Calculated properties

1. Ge(100)-(2×1), with one H on each dimer atom, band of the symmetric C-H stretch of CH3 bonded to N (6 modes per cell) at the reacting site after the step Ge-H* + Hf(NMe2)4 → Ge-Hf(NMe2)3* + HNMe2, 1.3 nm² cell: rev-vdW-DF2 (remark: the product may have lower forms) mean length of the stretching bonds 1.109 Å
2. clean Si(001)-2×1, band of the Ge-P stretch of PH2 bonded to Ge (one mode per cell) at the reacting site after the step PH3(g) → PH2* + H* (at the two atoms of one dimer (bare Ge and bare Ge)), 2.4 nm² cell: PBEsol (remark: the product may have lower forms) mean length of the stretching bonds 2.338 Å
3. Q³ α-cristobalite SiO₂(101) surface (4.9 SiOH nm⁻²), band of the antisymmetric N-C stretch of CH3 bonded to N (mixed with the rock of CH3 bonded to N; the higher in wavenumber of 2 such; one mode per cell) at the reacting site before the step O-Hf(C5H5)(NMe2)2* → O-HfH(C5H5)(NMe2)* + MeN=CH2 (earlier: HfCp(NMe2)3 binds at O-H and loses NMe2 as HNMe2), in-plane cell area of 1.6 nm²: PBEsol mean length of the stretching bonds 1.445 Å
4. (0001) surface of β-Si₃N₄ bearing 6.0 NH₂ and 6.0 NH per square nanometer, band of the symmetric N-H stretch of weakly hydrogen-bonded NH2 bonded to Si (4 modes per cell) at the reacting site before the step N-H* + SiMe3(NMe2) → N-SiMe2(NMe2)* + CH4, in-plane cell area of 1.5 nm²: r2SCAN+rVV10 mean length of the stretching bonds 1.011 Å, Cartesian force constant between the bond's two atoms (along the bond) 41.8 eV/Å², hydrogen-bond length from H to N 2.24 Å